Q: What does EAM (force field) give for PdAuCu2 (R3m)?
A: The elastic constant C44 is 32.57 GPa, the Poisson's ratio (Hill average) is 0.397, the longitudinal speed of sound in a polycrystal is 3.942 km/s, the transverse speed of sound in a polycrystal is 1.627 km/s and the elastic Debye temperature is 226.5 K.

Q: What does Stillinger-Weber (force field) give for rhombohedral ordered Hg0.75Zn0.25S0.25Te0.75 (R3m)?
A: The elastic constant C44 is 14.72 GPa, the Poisson's ratio (Hill average) is 0.350, the longitudinal speed of sound in a polycrystal is 3.089 km/s, the transverse speed of sound in a polycrystal is 1.483 km/s and the elastic Debye temperature is 159.9 K.

Task: estimate the PBEsol result for HfTiMoPd (F-43m).
Answer: elastic constant C44 71.56 GPa, Drude plasma energy (mean over directions) 3.471 eV, resistivity times mean free path, ρλ (mean over directions) 18.04 10⁻¹⁶ Ω m², Poisson's ratio (Hill average) 0.314, longitudinal speed of sound in a polycrystal 5.087 km/s and transverse speed of sound in a polycrystal 2.648 km/s

Task: estimate the PET-MAD-S 1.6 (machine-learned potential) result for tetragonal CaMgZn2In (I-4m2).
Answer: elastic constant C44 30.39 GPa, Poisson's ratio (Hill average) 0.301, longitudinal speed of sound in a polycrystal 4.175 km/s, transverse speed of sound in a polycrystal 2.226 km/s and elastic Debye temperature 264.5 K

Task: estimate the PBEsol result for cubic ZnIr2Se4 (Fd-3m).
Answer: elastic constant C44 42.96 GPa, Poisson's ratio (Hill average) 0.321, longitudinal speed of sound in a polycrystal 4.131 km/s, transverse speed of sound in a polycrystal 2.120 km/s and elastic Debye temperature 258.9 K

Q: What does PET-MAD-S 1.6 (machine-learned potential) give for hexagonal TiMoCAs (P63mc)?
A: The elastic constant C44 is 132.6 GPa, the Poisson's ratio (Hill average) is 0.288, the longitudinal speed of sound in a polycrystal is 6.430 km/s, the transverse speed of sound in a polycrystal is 3.509 km/s and the elastic Debye temperature is 493.3 K.

Q: What does PET-OMat-S (machine-learned potential) give for tetragonal Nb2TaMo3 (P4mm)?
A: The elastic constant C44 is 52.61 GPa, the Poisson's ratio (Hill average) is 0.360, the longitudinal speed of sound in a polycrystal is 5.311 km/s, the transverse speed of sound in a polycrystal is 2.485 km/s and the elastic Debye temperature is 324.4 K.

Task: estimate the PET-OMAD-S (machine-learned potential) result for MgCdTe2 (I-42d).
Answer: elastic constant C44 15.96 GPa, Poisson's ratio (Hill average) 0.367, longitudinal speed of sound in a polycrystal 3.296 km/s, transverse speed of sound in a polycrystal 1.510 km/s and elastic Debye temperature 156.7 K

Q: What does rVV10 give for trigonal ZrTiGeS6 (P3m1)?
A: The elastic constant C44 is 10.55 GPa and the Poisson's ratio (Hill average) is 0.252.

Q: What does MACE-MPA-0 (machine-learned potential) give for rhombohedral AuB4 (R-3m) (remark: doubtful: the cell is unstable against strain in DFT)?
A: The elastic constant C44 is 24.89 GPa, the Poisson's ratio (Hill average) is 0.375, the longitudinal speed of sound in a polycrystal is 5.653 km/s, the transverse speed of sound in a polycrystal is 2.525 km/s and the elastic Debye temperature is 410.0 K.

Q: What does MACE-MPA-0 (machine-learned potential) give for hexagonal Ni3In2Ag (P6/mmm)?
A: The elastic constant C44 is 32.78 GPa, the Poisson's ratio (Hill average) is 0.338, the longitudinal speed of sound in a polycrystal is 4.120 km/s, the transverse speed of sound in a polycrystal is 2.039 km/s and the elastic Debye temperature is 263.3 K.

Q: What does MACE-MPA-0 (machine-learned potential) give for In3Ga2P3As2 (R3m)?
A: The elastic constant C44 is 23.45 GPa, the Poisson's ratio (Hill average) is 0.311, the Vickers hardness (empirical estimate) is 4.081 GPa, the longitudinal speed of sound in a polycrystal is 4.562 km/s, the transverse speed of sound in a polycrystal is 2.390 km/s and the elastic Debye temperature is 270.4 K.